{"formula": "amorphous InGaZnO4 of low density (5.53 g/cm³)", "case": "O atom (bonded to 1 In and 2 Zn at 1.96 to 2.06 Å), defect-free, quenched sample 5", "xc": "HSE06 on r2SCAN geometries", "remark": "such values missed their lab check; a learned potential made the glass; the sign means little, as η is near 1", "¹⁷O QCC (C_Q) [MHz]": -5.46}